r2SCAN+rVV10 run on initially bare hexagonal La2O3(0001), after adsorbing 7.5 HBr per nm², 1.20 nm² cell (remark: a rebuilt layer, which a real surface needn't reach) finished: mean q_Bader(La) before modification, lifted surface La bonded to 4 added Br atoms = 2.09 e, mean Bader charge of lifted surface La bonded to 4 Br from the added atoms, after modification = 2.08 e, mean interatomic distance r(La–O) in the unmodified structure for back bonds that remain intact when surface La binds 4 added Br and is lifted = 2.597 Å, final mean length of the La–O back bonds that survive modification, for surface La lifted and bonded to 4 added Br = 2.358 Å
r2SCAN+rVV10 run on F/Si(111), coverage 19.5 F nm⁻², adsorbed on the clean 2×2 adatom/rest-atom reconstruction, A = 1.53 nm² per surface cell (remark: a rebuilt layer, which a real surface needn't reach) finished: initial mean Bader charge of surface Si later bonded to 1 added F = 0.05 e, mean net atomic charge (Bader) after modification, surface Si with 1 added F neighbours = 0.74 e, mean interatomic distance, prior to modification, along the Si–Si back bonds that stay intact, for surface Si binding 1 added F = 2.405 Å, mean bond distance from surface Si carrying 1 added F to its back-bonded Si neighbours, intact bonds, after modification = 2.373 Å
r2SCAN+rVV10 run on GaAs(110) slab, initially bare, with H surface coverage of 13.3 atoms per square nanometre, A = 1.35 nm² per surface cell (remark: a rebuilt layer, which a real surface needn't reach) finished: mean q_Bader(Ga) before modification, lifted surface Ga bonded to 2 added H atoms = 0.68 e, mean Bader charge of lifted surface Ga bonded to 2 H from the added atoms, after modification = 1.01 e, mean interatomic distance r(Ga–As) in the unmodified structure for back bonds that remain intact when surface Ga binds 2 added H and is lifted = 2.417 Å, final mean length of the Ga–As back bonds that survive modification, for surface Ga lifted and bonded to 2 added H = 2.509 Å
r2SCAN+rVV10 run on GaN(10-10), with one F on each top Ga and one H on each top N, after replacing 6.1 N per nm² by 3 F each, 0.99 nm² cell finished: initial mean Bader charge of surface Ga later bonded to 2 added F = 1.69 e, mean net atomic charge (Bader) after modification, surface Ga with 2 added F neighbours = 1.84 e, initial mean bond distance to back-bonded N neighbors, intact bonds, for surface Ga that takes up 2 added F = 1.944 Å, average length of the unbroken Ga–N back bonds after surface modification, for surface Ga atoms with 2 added F attached = 1.936 Å
r2SCAN+rVV10 run on diamond(100)-(2×1), with one H on each dimer atom, after replacing 15.8 H per nm² by Br, 1.01 nm² cell (remark: a rebuilt layer, which a real surface needn't reach) finished: mean q_Bader(C) before modification, lifted surface C bonded to 1 added Br atoms = 0.01 e, mean Bader charge of lifted surface C bonded to 1 Br from the added atoms, after modification = -0.05 e, ⟨d_C–C⟩ of intact back bonds prior to surface modification (lifted surface C bearing 1 added Br) = 1.538 Å, mean length after the modification step of the back bonds to carbon that remain intact, at a lifted surface carbon atom bonded to 1 of the added bromine atoms = 1.404 Å
r2SCAN+rVV10 run on one-OH-one-H-per-dimer Ge(100)-(2×1) with all OH on the same side of the row, after 1.6 nm⁻² of the OH is displaced by Cl, A = 1.28 nm² per surface cell finished: initial mean Bader charge of surface Ge later bonded to 1 added Cl = 0.48 e, mean net atomic charge (Bader) after modification, surface Ge with 1 added Cl neighbours = 0.46 e, mean interatomic distance, prior to modification, along the Ge–Ge back bonds that stay intact, for surface Ge binding 1 added Cl = 2.469 Å, mean bond distance from surface Ge carrying 1 added Cl to its back-bonded Ge neighbours, intact bonds, after modification = 2.474 Å